First-principles data

Within DFT (r2SCAN), a Fe-on-W substitution (4-fold site) in monoclinic lanthanum(III) tungstate (La2W3O12) in C2/c, #15 (site fraction 1/6) is found to have a total spin magnetic moment of the cell of 2 μ_B and a largest atomic spin magnetic moment of 1.320 μ_B.
The (010) surface of CaTi2N3 in Immm (8.3 Å film) was studied in DFT (r2SCAN), where its E_surf equals 1.30 J m⁻².